Computed values

r²SCAN gives Ni-for-Al substitution at the coincidence-site-lattice interface of θ-CuAl2(001) (Al-terminated) and α-quartz SiO2(0001) (O-terminated) (one solute atom per 1.08 nm², matched at 3:5 surface cells, rotated by 15°, SiO2 strained by 3.5% and -0.4%) (remark: not checked against measurements; an idealized interface, with no sites tried inside the SiO2; the partner has distorted; may depend strongly on the coverage; the conductor would break within itself first; the fracture surfaces are metastable; the bare oxygen-rich face may have a lower form) an energy to move a solute from a substitutional site in bulk CuAl2 to the CuAl2 fracture surface (negative if bound) of -0.42 eV.